DFT results

Within r²SCAN-D4//PBE0-D3(BJ), the gas-phase reaction ZrCl3(OtBu) → ZrCl3 + OtBu (remark: not checked against measurements) is found to have a bond dissociation energy at 298 K (as an enthalpy) of 483.0 kJ mol⁻¹.

the gas-phase reaction ScCl2(SH) → ScCl2 + SH was studied in PBE0-D3(BJ) (remark: not checked against measurements), where its bond dissociation energy at 298 K (as an enthalpy) equals 376.8 kJ mol⁻¹ and its ΔS of reaction at T = 298 K and p = 1 bar equals 139 J/(mol K).

Within ωB97M-V//PBE0-D3(BJ), the gas-phase reaction BMe2(NEt2) → BMe(NEt2) + Me (remark: not checked against measurements) is found to have a bond dissociation energy at 298 K (as an enthalpy) of 437.0 kJ mol⁻¹, a Gibbs free energy change of the reaction at 298 K and 1 bar of 386 kJ mol⁻¹, a Gibbs free energy change of the reaction at 500 K and 1 bar of 351 kJ mol⁻¹ and a Gibbs free energy change of the reaction at 700 K and 1 bar of 316 kJ mol⁻¹.

Within r²SCAN-D4//PBE0-D3(BJ), the gas-phase reaction GaPh3 → GaPh2 + Ph (remark: not checked against measurements) is found to have a bond dissociation energy at 298 K (as an enthalpy) of 341.1 kJ mol⁻¹.

the gas-phase reaction Fe(dmae)3 → Fe(dmae)2 + dmae (dmae: 2-dimethylaminoethoxo) was studied in ωB97M(2)//PBE0-D3(BJ) (remark: not checked against measurements; a ground state's spin is unsure), where its bond dissociation energy at 298 K (as an enthalpy) equals 264.5 kJ mol⁻¹.

the gas-phase reaction Fe(C6H6)(C4H6) → Fe(C6H6) + butadiene (C4H6: butadiene) was studied in r²SCAN-D4//PBE0-D3(BJ) (remark: not checked against measurements; the functionals disagree widely), where its bond dissociation energy at 298 K (as an enthalpy) equals 265.8 kJ mol⁻¹.

Within PBE0-D3(BJ), the gas-phase reaction Ge(OMe)2 → Ge(OMe) + OMe (remark: not checked against measurements) is found to have a bond dissociation energy at 298 K (as an enthalpy) of 365.9 kJ mol⁻¹ and a ΔS of reaction at T = 298 K and p = 1 bar of 162 J/(mol K).

the gas-phase reaction AlCl2(NEtMe) → AlCl2 + NEtMe was studied in r²SCAN-D4//PBE0-D3(BJ) (remark: not checked against measurements), where its bond dissociation energy at 298 K (as an enthalpy) equals 356.3 kJ mol⁻¹.

Within ωB97M(2)//PBE0-D3(BJ), the gas-phase reaction CaCl2 → CaCl + Cl (remark: not checked against measurements) is found to have a bond dissociation energy at 298 K (as an enthalpy) of 468.7 kJ mol⁻¹.

Within CCSD(T)//PBE0-D3(BJ), the gas-phase reaction SiBr(NMe2)3 → Si(NMe2)3 + Br is found to have a bond dissociation energy at 298 K (as an enthalpy) of 425.6 kJ mol⁻¹.

the gas-phase reaction Co(iPr-fmd)3 → Co(iPr-fmd)2 + iPr-fmd (iPr-fmd: N,N'-diisopropylformamidinato) was studied in PBE0-D3(BJ) (remark: not checked against measurements; the functionals disagree widely), where its bond dissociation energy at 298 K (as an enthalpy) equals 138.1 kJ mol⁻¹ and its ΔS of reaction at T = 298 K and p = 1 bar equals 290 J/(mol K).

the gas-phase reaction SnH2(thf) → SnH2 + THF (thf: tetrahydrofuran) was studied in ωB97M(2)//PBE0-D3(BJ) (remark: not checked against measurements), where its bond dissociation energy at 298 K (as an enthalpy) equals 72.9 kJ mol⁻¹.

Within CCSD(T)//PBE0-D3(BJ), the gas-phase reaction AlEt3(C2H4) → AlEt3 + C2H4 (remark: a ligand is only loosely held) is found to have a bond dissociation energy at 298 K (as an enthalpy) of 32.6 kJ mol⁻¹.

the gas-phase reaction SnH2Et2 → SnHEt2 + H was studied in ωB97M-V//PBE0-D3(BJ), where its bond dissociation energy at 298 K (as an enthalpy) equals 317.7 kJ mol⁻¹, its Gibbs free energy change of the reaction at 298 K and 1 bar equals 281 kJ mol⁻¹, its Gibbs free energy change of the reaction at 500 K and 1 bar equals 256 kJ mol⁻¹ and its Gibbs free energy change of the reaction at 700 K and 1 bar equals 230 kJ mol⁻¹.

Within CCSD(T)//PBE0-D3(BJ), the gas-phase reaction ScCp2(NH2) → ScCp2 + NH2 (remark: not checked against measurements) is found to have a bond dissociation energy at 298 K (as an enthalpy) of 403.0 kJ mol⁻¹.

Within CCSD(T)//PBE0-D3(BJ), the gas-phase reaction BiCl2I → BiCl2 + I (remark: not checked against measurements) is found to have a bond dissociation energy at 298 K (as an enthalpy) of 189.4 kJ mol⁻¹.